Computed values

compound, space group, system, functional, remark, result
ordered KBr₀.₇₅Cl₀.₂₅, Im3̄m, "substitutional O impurity at the Br site, 1 in every 12 substituted", PBEsol, -, net spin moment of the cell 1 μB
M'-YTaO₄, P2/c, "neutral antisite Y on the Ta sublattice, 24-atom host supercell", mBJ, -, net spin moment of the cell 2 μB; largest spin moment on one atom 0.707 μB
Bi₂Si₃O₉, P6₃/m, "substitutional Pb impurity at the Bi site, 1 in every 4 substituted", PBEsol, "doubtful: the moment doesn't fit the electron count, so bands are partly filled on this k-mesh", net spin moment of the cell 0.542 μB; largest spin moment on one atom 0.103 μB
WMoO6, P4cc, "P substituting for O (next to 1 W), 1 in 24", rSCAN, "doubtful: the moment doesn't fit the electron count, so bands are partly filled on this k-mesh", net spin moment of the cell 1.444 μB; largest spin moment on one atom 0.675 μB
Li₂GeO₃, Cmc2₁, "substitutional Al impurity at the Ge site, 1 in every 6 substituted", r²SCAN, -, net spin moment of the cell 1 μB; largest spin moment on one atom 0.369 μB
Mg3ZnO4, P3m1, "Au substituting for Zn, 1 in 4", mBJ, -, net spin moment of the cell 1 μB; largest spin moment on one atom 0.346 μB
Al4PAs3, R3m, "Se substituting for P, 1 in 4", WC, doubtful, net spin moment of the cell 0.256 μB; largest spin moment on one atom 0.008 μB
spinel Sn₃N₄, -, "substitutional In impurity at the Sn site (4-fold site), 1 in every 12 substituted", HSEsol, doubtful, net spin moment of the cell 1 μB